At the r2SCAN with HSE06 band edges level, W on Ta's site in Ba2LaTaO6 (P21/c) (remark: further charges may be stable) shows a transition level ε(+1/0) measured from the VBM of 4.01 eV, a transition level ε(+1/0) measured down from the CBM of 1.08 eV, a transition level ε(0/-1) measured from the VBM of 4.43 eV, a transition level ε(0/-1) measured down from the CBM of 0.66 eV, a transition level ε(-1/-2) measured from the VBM of 4.72 eV and a transition level ε(-1/-2) measured down from the CBM of 0.37 eV.
At the HSE06 level, Zn vacancy in Cu2ZnIn2S5 (Cm) (remark: further charges may be stable) shows a transition level ε(-1/-2) measured from the VBM of 0.57 eV and a transition level ε(-1/-2) measured down from the CBM of 0.58 eV.
According to r2SCAN with HSE06 band edges, a potassium interstitial defect in monoclinic hafnium oxide (P2$_{1}$/c) (remark: further charges may be stable) has a transition level ε(+1/0) measured from the VBM of 4.92 eV and a transition level ε(+1/0) measured down from the CBM of 0.77 eV.
At the DD-RSH-CAM level, Bi on Pd's site in BiCuPdSe3 (P212121) shows a transition level ε(+1/0) measured from the VBM of 0.49 eV, a transition level ε(+1/0) measured down from the CBM of 0.54 eV, a transition level ε(0/-1) measured from the VBM of 0.53 eV and a transition level ε(0/-1) measured down from the CBM of 0.51 eV.